formula; system; functional; remark; result
(111) slab in vacuum with 5 cation layers cut from bulk rhombohedral HfO2 (space group R3); indexed on a 5.1 × 5.1 × 5.1 Å cell, at +1.5% biaxial strain, bare, faces named by its polarization as cut; r2SCAN+rVV10; "not checked against measurements; the film left that phase as it relaxed, and what it became depends on the search"; "average metal–oxygen bond distance for O bonded to 2 cations at the negatively poled surface 1.99 Å; mean QTAIM charge of O coordinated by 2 cations at the negative-polarization surface -1.25 e; average metal–oxygen bond distance for O bonded to 3 cations at the negatively poled surface 2.14 Å; mean QTAIM charge of O coordinated by 3 cations at the negative-polarization surface -1.33 e; average metal–oxygen bond distance for O bonded to 4 cations at the negatively poled surface 2.19 Å; mean QTAIM charge of O coordinated by 4 cations at the negative-polarization surface -1.33 e"
free-standing ZrO2 slab (parent phase: polar orthorhombic Pca21, orientation: (001), cation layers: 6); 1 O²⁻ relocated to the positive face from the negative face for every 53 Å², 1 by 2 surface cell, polar direction parallel to c; r2SCAN+rVV10; not checked against measurements; "average metal–oxygen bond distance for O bonded to 2 cations at the negatively poled surface 2.01 Å; mean QTAIM charge of O coordinated by 2 cations at the negative-polarization surface -1.25 e; average metal–oxygen bond distance for O bonded to 3 cations at the negatively poled surface 2.17 Å; mean QTAIM charge of O coordinated by 3 cations at the negative-polarization surface -1.34 e; average metal–oxygen bond distance for O bonded to 4 cations at the negatively poled surface 2.23 Å; mean QTAIM charge of O coordinated by 4 cations at the negative-polarization surface -1.39 e"
unsupported 4-cation-layer Hf0.5Zr0.5O2 (011) slab cleaved from the monoclinic P21/c phase; Hf/Zr/Hf/Zr plane sequence, bare faces; r2SCAN+rVV10; not checked against measurements; "⟨d_M–O⟩ for surface μ_2-O 1.97 Å; avg. Bader charge of surface O (CN = 2) -1.21 e; ⟨d_M–O⟩ for surface μ_3-O 2.12 Å; avg. Bader charge of surface O (CN = 3) -1.32 e"
self-supporting (001)-cut sheet of tetragonal anatase (I41/amd) TiO2 made up of 6 layers of cations; 2×2 slab model with a 57 Å² cross section, 6 H2O added to each of its two faces; r2SCAN+rVV10; "not checked against measurements; some molecules are loosely bound and turn easily; sensitive to the arrangement of H"; "average bond length d_avg of O coordinated to 2 metal atoms at the surface with lower E_vac 1.83 Å; average Bader charge of O bonded to 2 cations at the surface with the lower vacuum level -1.12 e; average bond length d_avg of O coordinated to 3 metal atoms at the surface with lower E_vac 1.97 Å; average Bader charge of O bonded to 3 cations at the surface with the lower vacuum level -1.20 e; mean bond distance of OH attached to 1 cation on the side with the lower vacuum level 1.93 Å; ⟨q_Bader⟩ for OH coordinated by 1 cation on the lower-E_vac surface -0.61 e"